Simulation summary

We ran PBEsol+DMFT on the (11-20) rhombohedral V<sub>2</sub>CS surface (space group #166) (6.1 Å thick film) and found that its largest lasting moment of a d shell in the paramagnet is 0.662 μB, its largest instantaneous moment of a d shell is 1.937 μB and its mass enhancement of the quasiparticles is 1.545. When orthorhombic BaTaNO<sub>2</sub> (space group #74) is calculated with DFT-HSE06, the onset of strong absorption (10 per μm) is 2.833 eV, the reflectance at 589 nm is 19.37 %, the refractive index at 589 nm is 2.546, the extinction coefficient at 589 nm is 0.239, the refractive index at 193 nm is 2.239 and the extinction coefficient at 193 nm is 0.932. When the (101) tetragonal Cu<sub>2</sub>SiSe<sub>4</sub> surface (space group #121) (18.9 Å thick film) is calculated with vdW-DF3-opt1, the theoretical band gap is 0.00 eV. When the (001) monoclinic MnCoPt<sub>2</sub>Ni<sub>2</sub> surface (space group #10) (12.7 Å thick film) is calculated with DFT-HSE06, the theoretical band gap is 0.00 eV. We ran DFT-r2SCAN on a substitutional lead impurity at the tin site (5-fold site) in orthorhombic Sr<sub>2</sub>Rh<sub>4</sub>Sn<sub>3</sub>Sb (space group #21) (sublattice concentration 1/9) and found that its lattice constant a is 6.483 Å, its lattice constant b is 6.489 Å, its lattice constant c is 10.62 Å, its mean distance from the doped site to its 5 nearest neighbours is 2.714 Å and its change in volume per atom is 0.608 %. We ran DFT-HSE06 on a substitutional copper impurity at the silicon site in Mn5Si3-type Zr<sub>5</sub>Si<sub>3</sub> (sublattice concentration 1/12) and found that its density of states within about 0.4 eV of the Fermi level is 0.411 states/eV per atom. We ran r2SCAN+rVV10 on a neutral indium vacancy (next to 9 In) in trigonal CoIn<sub>8</sub> (space group #157) (in the indium-rich limit, using a cell of 27 atoms) and found that its formation energy is 1.09 eV. When cubic magnesium silicide is calculated with GW (G0W0 from HSE06), the theoretical band gap is 0.61 eV. Experiment gives Mg2Si (Fm-3m) a band gap of 0.77 eV (antifluorite, 0 K, indirect). We ran HSE06+D3(BJ) on a two-dimensional crystal of monoclinic Ta<sub>2</sub>W<sub>2</sub>MoS<sub>10</sub> (space group #8) (1 layer thick) (remark: doubtful: it includes the strain energy of another functional's geometry) and found that its formation energy is -0.98 eV/atom. When a neutral Nb-on-Ti antisite in TiNbVSn (space group F-43m) (32-atom cell) is calculated with DFT-r2SCAN (remark: doubtful: the moment doesn't fit the electron count, so bands are partly filled on this k-mesh), the net spin moment of the cell is 0.816 μB and the largest spin moment on one atom is 2.091 μB. We ran DFT-PBEsol on a neutral sulfur vacancy (site 3 of 4) in triclinic ZrTi<sub>2</sub>VS<sub>8</sub> (space group #2) (supercell size: 36 atoms) and found that its density of states within about 0.4 eV of the Fermi level is 0.455 states/eV per atom, its spin polarisation near the Fermi level is 44.17 %, its net spin moment of the cell is 4.291 μB and its largest spin moment on one atom is 1.133 μB. When wurtzite indium bismuthide is calculated with WC, the density of states within about 0.2 eV of the Fermi level is 0.056 states/eV per atom. When the (10-11) hexagonal yttrium oxide surface (space group #164) (22.1 Å thick film) is calculated with optB86b-vdW, the ionization potential is 2.21 eV. We ran HSEsol on a substitutional lead impurity at the hafnium site (site 2 of 2) in tetragonal ordered Hf<sub>0.6</sub>Ti<sub>0.4</sub>N (space group #139) (sublattice concentration 1/15) and found that its density of states within about 0.4 eV of the Fermi level is 0.306 states/eV per atom. When the (110) monoclinic Ag<sub>4</sub>SbSe<sub>4</sub> surface (space group #12) (14.7 Å thick film) is calculated with DFT (LDA), the work function is 5.46 eV. When Na2ScSbSe4 (space group P2/m) is calculated with rVV10, the theoretical widest gap near the Fermi level is 1.194 eV and the theoretical gap between filled and empty levels is 1.194 eV.